Simulation summary

Formula  Space group  System  Method  Remark  Result
HFeO2  P1, no. 1  -  PBEsol+DMFT  -  largest persistent d-electron local moment in the paramagnet 4.714 μB; largest instantaneous d-electron local moment 4.740 μB
HfZrTi2Ta4Ge4  Amm2  -  HSE06  -  DOS within ~0.4 eV of E_F 0.398 states/eV per atom
InCd2KTe4  I-42m, no. 121  -  r2SCAN  -  CBM effective mass 0.13 m0
LiCs2SbCl6  Fm-3m, no. 225  -  MS2  -  computed energy band gap 3.16 eV
SnCuMg2  P4/mmm, no. 123  -  r2SCAN+SOC  -  average volume per atom 19.3 Å^3/atom
ordered Mg0.5Cd0.5Se0.5Te0.5  R3m, no. 160  with the lattice vectors of MgZnSeTe  DD-r2SCANH  -  computed energy band gap 2.60 eV
InCu2Mg3  P4/mmm, no. 123  under biaxial strain of +1.5% in the (001) plane  r2SCAN  -  DOS within ~0.2 eV of E_F 0.289 states/eV per atom
CaAgAl6  P4/mmm  -  r2SCAN-L  -  average volume per atom 19.7 Å^3/atom
ZrCdAg2S4  I-42m, no. 121  -1.5% (100) biaxial strain, out-of-plane dimension fixed  PBEsol  -  frequency of the lowest Γ-point optical mode (negative values denote imaginary frequencies) 19.52 1/cm
NaAg4Br5  I4/mmm  on the lattice of NaAg4Cl5  PBEsol  -  average ε_∞ 6.215; n_∞ (orientational average) 2.493; optical birefringence (extraordinary minus ordinary) -0.036
Al3CuLa3Si2  P-62m, no. 189  -  PBEsol  -  formation energy from the elements -0.57 eV per atom
Mg3HgO4  Pmm2  -  PBEsol  without LO-TO splitting  highest-frequency Γ mode without LO–TO splitting 591 1/cm
ordered BaS0.75Se0.25  Pm-3m, no. 221  -  SCAN+rVV10  -  CBM effective mass 0.43 m0
ZnIrNb  P-6m2, no. 187  -  vdW-DF3-opt1  -  average volume per atom 15.0 Å^3/atom
ordered Ga0.5Al0.5P0.5As0.5  R3m, no. 160  uniaxially strained by -3% along [0001], zero transverse strain  PBEsol  -  strain energy per atom 10.10 meV/atom; uniaxial stress (tension positive) -4.912 GPa
AlYN2  P3m1, no. 156  -3% uniaxial strain parallel to [1-100]  QSGW  -  computed energy band gap 3.37 eV